Simulation summary

According to HSE06@PBE, a two-dimensional crystal of rhombohedral BiSbTe3 [R3m] (2-layer stack) has a theoretical E_gap of 0.70 eV.

At the HSE06@PBE level, monoclinic ordered InSe0.5S0.5 [Cm] shows a theoretical E_gap of 1.17 eV.